Calculations on an O atom (bonded to 2 Ga and 1 Zn; 3.18 Å from the defect) at interstitial H (charge +1; as a hydroxyl; nearest metals Ga at 2.4 Å, Zn at 2.5 Å, Ga at 2.6 Å, Zn at 3.1 Å and Zn at 3.1 Å) in amorphous Ga-Zn oxide (Ga:Zn = 1:1) with HSE06 on r2SCAN geometries (remark: such values missed their lab check; a learned potential made the glass; includes a lasting rearrangement of the glass) yield an oxygen-17 quadrupolar coupling C_Q of 5.76 MHz. Calculations on an O atom (bonded to 3 In and 1 Ga; 2.59 Å from the defect) at interstitial H (charge +1; as a hydroxyl; nearest metals In at 2.5 Å, In at 2.5 Å, In at 2.6 Å, In at 2.9 Å and Ga at 3.0 Å) in amorphous In-Ga oxide (In:Ga = 2:1) with r²SCAN (remark: such values missed their lab check; a learned potential made the glass) yield an oxygen-17 quadrupolar coupling C_Q of 3.35 MHz and an EFG asymmetry parameter η of 0.73. With r²SCAN, we obtain for an O atom (bonded to 1 Ga and 3 Zn; 3.01 Å from the defect) at an O vacancy (charge +2; the missing O was bonded to 1 Ga and 2 Zn; nearest metals Zn at 2.2 Å, Zn at 2.3 Å, Ga at 2.7 Å, Ga at 3.1 Å and Zn at 3.3 Å) in a-GaZnO (Ga:Zn = 1:5) (remark: such values missed their lab check; a learned potential made the glass; includes a lasting rearrangement of the glass) an oxygen-17 quadrupolar coupling C_Q of -1.89 MHz and an EFG asymmetry parameter η of 0.88. With LAK on r2SCAN geometries, we obtain for an O atom (bonded to 1 In and 2 Ga at 1.90 to 2.18 Å) in amorphous In-Ga-Zn oxide (In:Ga:Zn = 1:4:1) (defect-free, quenched sample 5) (remark: such values missed their lab check; a learned potential made the glass) an oxygen-17 quadrupolar coupling C_Q of 4.16 MHz. Calculations on an O atom (bonded to 4 Zn at 1.90 to 2.07 Å) in amorphous In-Ga-Zn oxide (In:Ga:Zn = 5:1:6) (defect-free, quenched sample 6) with r2SCAN with semicore states (remark: such values missed their lab check; a learned potential made the glass) yield an oxygen-17 quadrupolar coupling C_Q of -2.14 MHz. With HSE06 on r2SCAN geometries, we obtain for an O atom (bonded to 4 Zn; 2.59 Å from the defect) at an O vacancy holding two H (charge 0; as two H on metals; the missing O was bonded to 4 Zn; nearest metals Zn at 1.7 Å, Zn at 2.0 Å, Zn at 2.1 Å, Zn at 2.6 Å and In at 3.1 Å) in a-InZnO (In:Zn = 1:5) (remark: such values missed their lab check; a learned potential made the glass) an oxygen-17 quadrupolar coupling C_Q of 0.92 MHz. With r²SCAN, we obtain for an O atom (bonded to 1 In, 1 Ga and 1 Zn; 2.58 Å from the defect) at an O vacancy holding one H (charge -1; as H on metal; the missing O was bonded to 1 In, 2 Ga and 1 Zn; nearest metals Zn at 1.6 Å, Ga at 2.0 Å, Ga at 2.1 Å, In at 2.5 Å and Ga at 2.9 Å) in a-In–Ga–Zn–O with cation ratio In:Ga:Zn = 2:3:1 (remark: such values missed their lab check; a learned potential made the glass; it may ionize in a larger cell; metals trap two of the electrons, and in HSE06 such forms are almost never as stable as charge +1) an oxygen-17 quadrupolar coupling C_Q of 5.68 MHz and an EFG asymmetry parameter η of 0.69. Calculations on an O atom (bonded to 2 Ga and 1 Zn; 3.68 Å from the defect) at an O vacancy (charge 0; the missing O was bonded to 1 In, 1 Ga and 1 Zn; nearest metals Ga at 1.6 Å, Zn at 1.8 Å, In at 2.5 Å, Zn at 3.2 Å and Ga at 3.3 Å) in a-In–Ga–Zn–O with cation ratio In:Ga:Zn = 1:2:1 with r²SCAN (remark: such values missed their lab check; a learned potential made the glass) yield an oxygen-17 quadrupolar coupling C_Q of 5.68 MHz and an EFG asymmetry parameter η of 0.28. Calculations on an O atom (bonded to 3 Ga; to 1 In and 3 Ga without the defect; 2.81 Å from the defect) at an O vacancy (charge +2; the missing O was bonded to 3 Ga; nearest metals Ga at 2.1 Å, Ga at 2.5 Å, Ga at 2.8 Å, Ga at 3.1 Å and Ga at 3.2 Å) in a-InGaO (In:Ga = 1:5) with r²SCAN (remark: such values missed their lab check; a learned potential made the glass) yield an oxygen-17 quadrupolar coupling C_Q of 2.56 MHz and an EFG asymmetry parameter η of 0.34. With LAK on r2SCAN geometries, we obtain for an O atom (bonded to 3 In; 3.10 Å from the defect) at interstitial H (charge -1; as a hydroxyl; nearest metals In at 2.6 Å, In at 2.7 Å, In at 2.7 Å, In at 3.0 Å and In at 3.1 Å) in amorphous In-Zn oxide (In:Zn = 5:1) (remark: such values missed their lab check; a learned potential made the glass; it may ionize in a larger cell; metals trap two of the electrons, and in HSE06 such forms are almost never as stable as charge +1; includes a lasting rearrangement of the glass) an oxygen-17 quadrupolar coupling C_Q of 6.02 MHz. With LAK on r2SCAN geometries, we obtain for an O atom (bonded to 1 Ga and 2 Zn at 1.85 to 1.92 Å) (the higher in coupling of 2 such) in a-In–Ga–Zn–O with cation ratio In:Ga:Zn = 1:3:6 (defect-free, quenched sample 6) (remark: such values missed their lab check; a learned potential made the glass) an oxygen-17 quadrupolar coupling C_Q of 5.19 MHz. Calculations on an O atom (bonded to 1 Ga and 2 Zn at 1.78 to 1.95 Å) in a-GaZnO (Ga:Zn = 2:1) (defect-free, quenched sample 7) with r2SCAN with semicore states (remark: such values missed their lab check; a learned potential made the glass) yield an oxygen-17 quadrupolar coupling C_Q of 3.81 MHz.